Calculated properties

amorphous HfO2 with 6.7 OH per nm², then modified (OH replaced by Cl: 3.3 per nm²), recoil ejection of HfCl2 from the surface, kick along the outward normal to the group HfCl2 as a whole with ligands that it shared with its neighbours, which has 5 Hf-O and 2 Cl-Hf bonds to the surface and whose Hf lies 3.39 Å below the highest atom, 1.19 nm² cell at 0 K, one trajectory after a recoil of 19.18 eV, the departing fragment being the kicked atoms with any ligands that hung on them, less any that have broken away by r2SCAN molecular dynamics (remark: may be off, as the trajectory didn't conserve energy well; a learned potential made the glass) → upward displacement of the departing fragment at t = 14.8 fs 0.55 Å, upward displacement of the departing fragment at t = 29.8 fs 1.04 Å, upward displacement of the departing fragment at t = 46.3 fs 1.51 Å, upward displacement of the departing fragment at t = 67.3 fs 2.02 Å, upward displacement of the departing fragment at t = 88.3 fs 2.50 Å, upward displacement of the departing fragment at t = 112.3 fs 3.01 Å